{"formula": "bare W(110)", "case": "reaction C2H3O2* → C2H3O* + O* at a full inhibitor layer of acetic acid (bound by AcOH → C2H3O2* + ½ H2; 7.4 per nm²), 1.48 nm² cell", "xc": "transition-state theory on optB88-vdW//r2SCAN+rVV10", "remark": "r2SCAN+rVV10 missed its lab check on layers' densities and losses; the products may lie far above their lowest places", "log10 of the reverse rate constant in s⁻¹ (250 °C)": 11.7}
{"formula": "clean TiN(100)", "case": "reaction MoCl5 → MoCl4* + Cl* at a full inhibitor layer of methanethiol (bound by MeSH → CH3S* + ½ H2; 6.2 per nm²), 1.78 nm² periodic slab, gas held at 10 Pa", "xc": "transition-state theory on r2SCAN+rVV10", "remark": "not checked against measurements; from a constrained structure, not a true saddle; other bonds change too; the rate leaves out the wait in a deeper state, so may be far too fast; the top may be a constrained point on the way into the layer; with estimated vibrations", "log10 of the reverse rate constant in s⁻¹ (400 °C)": 2.6}
{"formula": "methylated a-SiO2 slab modeling SiOCH, bearing 2.8 Si-CH3 groups and 1.4 OH groups per nm²", "case": "reaction [C5H9N2]* + RuO4 → [C5H9N2]O2RuO2* at a full inhibitor layer of 1,3-dimethylimidazol-2-ylidene (bound by IMe + H* → C5H9N2*; 0.7 per nm²), 1.45 nm² periodic slab, gas held at 10 Pa", "xc": "transition-state theory on rev-vdW-DF2//r2SCAN+rVV10", "remark": "not checked against measurements; a product has no bond to the surface, and might desorb; an unconfirmed saddle; one patch of a glass that a learned potential made; the slab may have a lower form; with estimated vibrations", "log10 of the reverse rate constant in s⁻¹ (250 °C)": 3.6}
{"formula": "amorphous Al2O3 surface with an OH density of 7.2 nm⁻²", "case": "reaction O-H* + SiMe2(nOct)(NMe2) → O-SiMe2(nOct)* + HNMe2 (SiMe2(nOct)(NMe2) = (dimethylamino)dimethyl(octyl)silane), 2.22 nm² periodic slab, gas held at 10 Pa", "xc": "transition-state theory on ωB97M-V//r2SCAN+rVV10", "remark": "r2SCAN+rVV10 missed its lab check on sticking probabilities; a lower path may exist; one patch of a glass that a learned potential made; the slab has a lower form", "log10 of the reverse rate constant in s⁻¹ (250 °C)": -0.8, "log10 of the reaction probability per collision (250 °C)": -5.1}
{"formula": "amorphous HfO2 surface with an OH density of 6.7 nm⁻²", "case": "reaction O-H* + Hf(OtBu)4 → O-Hf(OtBu)3* + tBuOH (Hf(OtBu)4 = tetrakis(tert-butoxo)hafnium) at a full inhibitor layer of bis(dimethylamino)dimethylsilane (bound by SiMe2(NMe2)2 + H* → SiC4H12N* + C2H7N; 1.7 per nm²), less one molecule per cell,, 1.19 nm² periodic slab, gas held at 10 Pa", "xc": "transition-state theory on ωB97M-V//r2SCAN+rVV10", "remark": "not checked against measurements; one patch of a glass that a learned potential made; with estimated vibrations", "log10 of the reverse rate constant in s⁻¹ (250 °C)": 9.1, "log10 of the reaction probability per collision (250 °C)": -0.3}
{"formula": "amorphous Si3N4 with 4.3 NH2 and 4.3 NH per nm²", "case": "reaction [C2H3O2]* + Mo(PhEt)2 → [C2H3O2]Mo(PhEt)* + PhEt (Mo(PhEt)2 = bis(ethylbenzene)molybdenum) at a full inhibitor layer of acetic acid (bound by AcOH + NH2* → C2H3O2* + NH3; 4.3 per nm²), 1.16 nm² cell, gas at 10 Pa", "xc": "transition-state theory on rev-vdW-DF2//r2SCAN+rVV10", "remark": "not checked against measurements; from a constrained structure, not a true saddle; its edge-sharing tetrahedra may be unusually reactive; one patch of a glass that a learned potential made; the slab has a lower form; the top may be a constrained point on the way into the layer; with estimated vibrations", "log10 of the reverse rate constant in s⁻¹ (250 °C)": 6.5, "log10 of the reaction probability per collision (250 °C)": -23.1}
{"formula": "clean molybdenum (110) surface", "case": "reaction MoO2Br2 → MoO2Br* + Br* at a full inhibitor layer of bis(dimethylamino)dimethylsilane (bound by SiMe2(NMe2)2 → SiC6H17N2* + ½ H2; 2.0 per nm²), 1.54 nm² periodic slab, gas held at 10 Pa", "xc": "transition-state theory on r2SCAN+rVV10", "remark": "not checked against measurements; from a constrained structure, not a true saddle; the inhibitors move aside, over an unknown barrier; the rate leaves out the wait in a deeper state, so may be far too fast; the top may be a constrained point on the way into the layer; with estimated vibrations", "log10 of the reverse rate constant in s⁻¹ (400 °C)": -12.7, "log10 of the reaction probability per collision (400 °C)": 0.0}
{"formula": "Cu2O(100) surface bearing 5.6 bridging OH groups per nm², representing the native oxide of copper", "case": "reaction [C4H9S]* + MoCl5 → Cl* + [C4H9S]MoCl4 at a full inhibitor layer of butanethiol (bound by BuSH + OH* → C4H9S* + H2O; 5.6 per nm²), 1.43 nm² periodic slab, gas held at 10 Pa", "xc": "transition-state theory on HSE06-D3(BJ)//r2SCAN+rVV10", "remark": "not checked against measurements; a higher saddle may lie on the way; a surface atom is drawn up, over an unknown barrier; from a constrained structure, not a true saddle; includes a rearrangement of the surface; its electronic state is in doubt; other bonds change too; the top may be a constrained point on the way into the layer; with estimated vibrations", "log10 of the reverse rate constant in s⁻¹ (400 °C)": 5.1}
{"formula": "clean ruthenium (0001) surface", "case": "reaction Ru(cymene)(chd) → C16H21Ru* + H* (by C-H scission; Ru(cymene)(chd) = (1,3-cyclohexadiene)(p-cymene)ruthenium) at a full inhibitor layer of aniline (bound by aniline → C6H6N* + ½ H2; 1.9 per nm²), less one molecule per cell,, 1.57 nm² periodic slab, gas held at 10 Pa", "xc": "transition-state theory on rev-vdW-DF2//r2SCAN+rVV10", "remark": "not checked against measurements; a higher saddle may lie on the way; with estimated vibrations", "log10 of the reverse rate constant in s⁻¹ (250 °C)": 11.4, "log10 of the reaction probability per collision (250 °C)": 0.0}
{"formula": "clean copper (111) surface", "case": "reaction HfCp(NMe2)3 → C11H22HfN3* + H* (by C-H scission; HfCp(NMe2)3 = (cyclopentadienyl)tris(dimethylamido)hafnium) at a full inhibitor layer of ethanol (bound by EtOH → C2H5O* + ½ H2; 4.7 per nm²), 1.48 nm² periodic slab, gas held at 10 Pa", "xc": "transition-state theory on optB88-vdW//r2SCAN+rVV10", "remark": "not checked against measurements; a product has no bond to the surface, and might desorb; the inhibitors move aside, over an unknown barrier; with estimated vibrations", "log10 of the reverse rate constant in s⁻¹ (250 °C)": 11.5}